Computed values

1. Cu4Zn5 (I4/mmm): DFT (PBEsol) frequency of the lowest Γ-point optical mode (negative values denote imaginary frequencies) 99.87 cm-1
2. In (I4/mmm), +1.5% biaxial strain in the (100) plane: r2SCAN meta-GGA (remark: doubtful) strain energy E_s 3.149 meV per atom